We ran DFT (r2SCAN) on RuC2 in Pmmn and found that its mean density of states in a window of roughly ±0.4 eV centred on EF is 0.567 states/eV per atom.
We ran rSCAN on GaIn2PAs2 in I-4m2 and found that its calculated smallest direct gap is 0.254 eV.